First-principles data

Task: estimate the harmonic transition-state theory on optB88-vdW//rev-vdW-DF2 result for the reaction Ni(acac)* → Ni* + acac* on Al/Ni-terminated NiAl(110) precovered with 12.8 Al per nm² (0.94 nm² cell, acac: acetylacetonate) (remark: the same calculation in rev-vdW-DF2 missed its lab check on clean surfaces' barriers; an adsorbed state may be short-lived).
Answer: base-10 logarithm of the forward reaction rate constant in s⁻¹ at 200 °C 11.7, base-10 logarithm of the forward reaction rate constant in s⁻¹ at 300 °C 11.9 and base-10 logarithm of the forward reaction rate constant in s⁻¹ at 400 °C 12.1

Q: What does scalar-relativistic r²SCAN give for an isolated pair of neutral H and Rh atoms (lowest electronic state found, the interaction energy over the bare nuclei's repulsion) (remark: not checked against measurements)?
A: The φ(r = 0.25 Å) is 0.228, the φ(r = 0.3 Å) is 0.188, the φ(r = 0.35 Å) is 0.155, the φ(r = 0.4 Å) is 0.126, the φ(r = 0.45 Å) is 0.102 and the φ(r = 0.5 Å) is 0.0819.

Task: estimate the r²SCAN+rVV10 result for C (carbon) (space group P63/mmc, no. 194) (layered graphitic form, fully relaxed shear deformation on the (0001)[1-100] slip system).
Answer: bond length d of the most stretched C–C pair at a shear strain of 0% 1.417 Å, bond length d of the most stretched C–C pair at a shear strain of 1.4% 1.417 Å, bond length d of the most stretched C–C pair at a shear strain of 3.5% 1.417 Å, bond length d of the most stretched C–C pair at a shear strain of 5.2% 1.417 Å, bond length d of the most stretched C–C pair at a shear strain of 6.1% 1.417 Å and bond length d of the most stretched C–C pair at a shear strain of 6.6% 1.417 Å

Task: estimate the rev-vdW-DF2 result for adsorbed CHCC on Mo(110).
Answer: smallest bond length between C of the adsorbate and Mo of the surface 2.06 Å, largest C-C bond length inside the adsorbate 1.45 Å and d(C–H) in the adsorbate 1.10 Å

Q: What does r²SCAN+rVV10 give for oxygen-deficient Al-doped rutile TiO2 (2 Ti-site Al and 1 O vacancy in 16 f.u.) (lowest arrangement found, (001) film at 0% biaxial strain, space group Fmm2, the ideal rutile cell's axes a ≤ b) (remark: not checked against measurements; functionals disagree on whether it's polar; undoped rutile TiO2 comes out much too soft; includes local shifts around the defects)?
A: The average Ti polar off-centering along a is 0.033 Å, the mean Ti polar displacement along the b axis is 0.033 Å and the mean Ti polar displacement along the c axis is 0.000 Å.

Q: What does DD-PBE0 on HSE06 geometries give for niobium at the silicon position in alpha-quartz silicon dioxide (space group P3221, no. 154) (charge 0, spin 1/2, about C2 symmetry, nucleus: Si with 4 O at 1.60 to 1.62 Å, 3.22 Å from the atom with the most spin, mean of 2 alike) (remark: the isotropic part lacks core polarization)?
A: The ²⁹Si isotropic hyperfine coupling constant is -15.7 MHz and the ²⁹Si dipolar hyperfine coupling T (A∥ = a_iso + 2T) is -1.17 MHz.

Q: What does r²SCAN+rVV10 give for wurtzite-type AlN with antimony substituted on 16.7% of the cation sites (zero external stress, random alloy modelled by one Al40Sb8N48 SQS, no domain walls) (remark: not checked against measurements)?
A: The piezoelectric stress constant e33 is 0.90 C/m², the piezoelectric stress constant e31 is -0.12 C/m², the piezoelectric stress constant e15 is -0.11 C/m² and the effective thin-film piezoelectric coefficient e31,f is -0.38 C/m².

Q: What does B2GP-PLYP-D3(BJ)//ωB97X-D3(BJ) give for the gas-phase dissociative electron attachment e⁻ + 1-C4F8 → C2F5 + C2F3⁻ (parent molecule: octafluoro-1-butene) (remark: not checked against measurements)?
A: The 0 K thermochemical limit for the reaction is 2.19 eV.

Task: estimate the optB88-vdW//rev-vdW-DF2 result for the reaction H2* → 2 H* on Ru(10-15) precovered with 2.4 (EtCp) per nm² (1.69 nm² cell) (remark: the same calculation in rev-vdW-DF2 missed its lab check on clean surfaces' barriers; the clean surface's cell may differ in width).
Answer: transition-state destabilisation relative to the clean surface, both energies referenced to the gas (positive = less stable) 0.29 eV

Task: estimate the LDA result for polar Pca2₁ ZrO2 containing La on 6.25% of cation sites together with compensating O-site vacancies on 1.56% of O sites ((111) film, +1% epitaxial strain, one Zr30La2O63 SQS supercell) (remark: not checked against measurements).
Answer: a 5.256 Å, b-axis length 5.061 Å and lattice constant c 5.095 Å

Task: estimate the HSE06 on r²SCAN geometries result for the recoil ejection of SiF3 from the surface of Si0.5Ge0.5(100)-(2×1), with one H on each dimer atom, then modified (H replaced by F: 4.9 per nm²) (outward momentum normal to the surface imparted to the entire SiF3 moiety, attached via 1 Si–Ge bond with its Si lying 0.89 Å beneath the topmost atom, 1.22 nm² simulation cell, 0 K) (remark: not checked against measurements).
Answer: unrelaxed removal energy of neutral SiF3 (all atoms fixed) 2.88 eV

Q: What does LDA give for rutile TiO2 with 1 Sc for Ti and 1 Ta for Ti in 8 formula units (lowest arrangement found, stress-free, space group Cm, the ideal rutile cell's axes a ≤ b, single domain at 0 K and fixed strain) (remark: the same calculation in r2SCAN+rVV10 missed its lab check; functionals give different space groups; the cell is polar, so this may be a frozen ferroelectric's response; undoped rutile TiO2 comes out much too soft)?
A: The mean static relative permittivity is 180, the εa(0) is 212, the εb(0) is 212 and the static permittivity parallel to the c axis is 118.

Task: estimate the r2SCAN result for H interstitial in amorphous Ga-Zn-O (Ga:Zn = 1:2) (averaged over the O sites of 2 Ga + 1 Zn type) (remark: a learned potential made the glass; not checked against measurements).
Answer: energy relative to the mean O site, charge state +1 0.21 eV

Task: estimate the optB88-vdW//rev-vdW-DF2 result for the reaction SiBrI3* → SiI3* + Br* on Si-terminated TiSi(210) (axes b < c < a) (remark: not checked against measurements; an adsorbate has partly split).
Answer: reaction energy E_rxn, non-interacting separate adsorbates -0.71 eV

Task: estimate the r²SCAN+rVV10 result for the reaction O-H* + Hf(NMe2)4 → O-Hf(NMe2)3* + HNMe2 (Hf(NMe2)4 = tetrakis(dimethylamido)hafnium) at a full inhibitor layer of acetylacetone (enol) (bound by Hacac + OH* → C5H7O2* + H2O; 3.3 per nm²), less one molecule per cell, on amorphous HfO2 surface with an OH density of 6.7 nm⁻² (1.19 nm² periodic slab model) (remark: a surface atom is drawn up, over an unknown barrier; an unconfirmed saddle; one patch of a glass that a learned potential made).
Answer: TS bond length of the reacting H–N pair 1.40 Å, TS bond length of the reacting Hf–O pair 2.22 Å, TS bond length of the reacting O–H pair 1.14 Å and TS bond length of the reacting Hf–N pair 2.24 Å

Q: What does RPBE//r²SCAN+rVV10 give for the reaction Al* + 3 F* + 3 SiI4(g) → Al vacancy + AlI3(g) + 3 SiFI3(g) at a top Al atom (originally bonded to 3 O and 3 F) on surface-fluorinated α-Al2O3(0001), 15.3 F nm⁻² (in-plane supercell area: 1.37 nm2) (remark: r2SCAN+rVV10 missed its lab check on which materials etch)?
A: The ΔE_rxn per atom removed (overall reaction) is 1.83 eV.

Task: estimate the r²SCAN+rVV10//rev-vdW-DF2 result for the elementary step cyclo-C5* → CCCCC* on the Ir(211) surface (ring-C5: a ring of bare carbon atoms) (remark: the same calculation in rev-vdW-DF2 missed its lab check).
Answer: activation energy from the adsorbed reactant 0.65 eV

Task: estimate the RPBE ΔSCF on r²SCAN+rVV10 geometries result for a Cl atom (bonded to Si, and to Ti of the surface; one of 4 alike) of intact adsorbed SiCl4 on bare TiN(100) (coverage 0.86 per nm²) (remark: its lab check passed, but had no case like this; at best metastable, as a reacted form is lower).
Answer: Cl 2p3/2 binding energy (referenced to the Fermi level, calibrated to one measured line) 199.54 eV

Q: What does ωB97M-V/C-PCM//B3LYP-D4 give for the aqueous oxidation of the Si-Ge bond of SiH-Ge at a corner of a ten-atom cage cut from silicon and capped with H, as on a (111) face, with Si elsewhere (a cluster model of SiGe) by H2O2 (3 further explicit waters, etchant at 1 mol/L, multistep oxidation) (remark: this method missed its lab check)?
A: The G(reactant complex) − G(separated reactants) at 25 °C is 37.9 kJ mol⁻¹, the Gibbs free energy change for forming the intermediate adduct from the separated reactants at 25 °C is 109.1 kJ mol⁻¹, the TS2 free energy at 25 °C referenced to infinitely separated reactants (Ge-O bond making, Si-Ge and O-O bond breaking, H transfer) is 148.2 kJ mol⁻¹ and the free energy of the product complex with respect to the isolated reactants at 25 °C is -366.2 kJ mol⁻¹.

Task: estimate the LAK on r²SCAN geometries result for a Ga atom (bonded to 4 O; 3.66 Å from the defect) at an O vacancy holding one H (charge -1; as H on metal; the missing O was bonded to 2 Ga and 2 Zn; nearest metals Ga at 1.8 Å, Ga at 2.2 Å, Zn at 2.4 Å, Zn at 2.6 Å and Zn at 2.9 Å) in a-In–Ga–Zn–O with cation ratio In:Ga:Zn = 1:3:6 (remark: such values missed their lab check; a learned potential made the glass; metals trap two of the electrons, and in HSE06 such forms are almost never as stable as charge +1).
Answer: ⁷¹Ga quadrupolar coupling constant C_Q 13.5 MHz

Q: What does harmonic transition-state theory on r²SCAN+rVV10//rev-vdW-DF2 give for the reaction Rh(CH2CHCH2)3* → Rh(CH2CHCH2)2(CH2CHCH)* + H* on Rh(211) (remark: the same calculation in rev-vdW-DF2 missed its lab check on barriers; it probably has a faster way to split; the slab's lower magnetic state isn't used)?
A: The base-10 logarithm of the forward reaction rate constant in s⁻¹ at 200 °C is 8.2, the base-10 logarithm of the forward reaction rate constant in s⁻¹ at 300 °C is 9.0, the base-10 logarithm of the forward reaction rate constant in s⁻¹ at 400 °C is 9.6, the log10 of the backward rate constant in site⁻¹ s⁻¹ at 300 °C and unit coverages is 2.5 and the common logarithm of the reaction probability per molecule striking the surface from the gas at 300 °C is 0.0.

Task: estimate the B2GP-PLYP-D3(BJ)//ωB97X-D3(BJ) result for the polar dissociation of an isolated TeO2(OH) molecule to TeO(OH)⁺ and O⁻ by electron impact (remark: not checked against measurements).
Answer: 0 K thermochemical limit for the reaction 9.62 eV

Q: What does r²SCAN-D4//ωB97X-D3(BJ) give for the gas-phase dissociative ionization e⁻ + SiF(OSiH3) → SiF⁺ + SiH3O + 2 e⁻ (remark: not checked against measurements)?
A: The 0 K thermochemical limit for the reaction is 13.02 eV.

Q: What does LAK ΔSCF on r²SCAN geometries give for an O atom (neighbours Ga at 1.96 Å (which has 5 O), Zn at 2.09 Å (6 O), In at 2.19 Å (6 O), In at 2.23 Å (6 O)) in amorphous InGaZnO4 quenched at 270 K/ps (quenched, defect-free, sample ID 7) (remark: not checked against measurements; a learned potential made the glass)?
A: The O 1s XPS binding energy shift vs. the mean over O atoms in the defect-free film is -0.44 eV.